Computed values

Formula  Space group  Case  Functional  Surface energy per unit area [J/m²]
CaPt2AlSi  P4/nmm  (100) surface  r²SCAN  1.16
In3AlP4  I-42m  (110) surface  r²SCAN  0.80
tetragonal V2O(PO4)  -  (112) facet  r²SCAN  1.45
thorium niobium germanide ThNbGe2  Pnma, no. 62  (011) facet  r2SCAN+rVV10  1.66
Zr-In compound Zr2In3  P4/m, no. 83  (110) facet  r2SCAN+rVV10  1.54
beryllium vanadium oxide Be15VO16  P1, no. 1  (010) facet  r²SCAN  1.17
face-centered cubic Re  -  (111) facet  r²SCAN  2.61
beryllium chromium oxide Be15CrO16  Cm, no. 8  (010) facet  r²SCAN  2.83
sodium gadolinium iodide Na3GdI6  C2, no. 5  (110) facet  r²SCAN  0.13
strontium palladium antimonide Sr2Pd2Sb  C2/c, no. 15  (11-3) facet  r²SCAN  0.70
Sr7MgAl12O24Se2  R3m  (02-21) surface  r²SCAN  1.34
Ga4GeSb2Te  I-4, no. 82  (112) facet  r2SCAN+rVV10  0.82
zirconium zinc sulfide Zr4Zn2S  Fd-3m, no. 227  (331) facet  r²SCAN  1.53
spiroffite-type Co2Te3O8  -  (111) facet  r2SCAN+rVV10  0.57
Ca-Mg-Cu compound CaMgCu4  F-43m, no. 216  (100) facet  r²SCAN  1.16
Pd-Au compound PdAu6  R-3m, no. 166  (10-17) facet  r²SCAN  1.03